Formula  Symmetry  System  Method  Remark  Result
ZrO2  Pca21  As on O's site, on the 4a site with 3 Zr + 1 O neighbours at a mean 2.23 Å  r²SCAN with HSE06 band edges  a charge may not be stable; the host's gap may be too narrow; this method missed its lab check  transition level ε(+/0) measured from the VBM 3.14 eV; transition level ε(+/0) measured down from the CBM 2.36 eV; transition level ε(0/-) measured from the VBM 3.24 eV; transition level ε(0/-) measured down from the CBM 2.26 eV
a-HfO<sub>2</sub> slab with 6.7 surface OH per nm²  -  reaction O-H* + HfCpCl3 → O-Hf(C5H5)Cl2* + HCl (HfCpCl3 = trichloro(cyclopentadienyl)hafnium) at a full inhibitor layer of (dimethylamino)trimethylsilane (bound by SiMe3(NMe2) + H* → SiC3H9* + C2H7N; 2.5 per nm²), less one molecule per cell,, 1.19 nm² supercell, gas pressure 10 Pa  transition-state theory on HSE06-D3(BJ)//r²SCAN+rVV10  not checked against measurements; one patch of a glass that a learned potential made; with estimated vibrations  Arrhenius E<sub>a</sub> of the reaction from the adsorbed state at 250 °C 1.20 eV; log10 of the first-order rate constant for reaction of the adsorbed species, in s⁻¹, at 250 °C 2.5; lg(k<sub>rev</sub>/s⁻¹), T = 250 °C 10.7; log10 of the reaction probability per impingement at T = 250 °C -2.6